Calculations on As2GeMg [#33] with DFT-PBEsol yield a formation enthalpy of -0.23 eV atom⁻¹. With r2SCAN+rVV10, we obtain for AlAs6Ga5 [#146] a formation enthalpy of -0.46 eV atom⁻¹.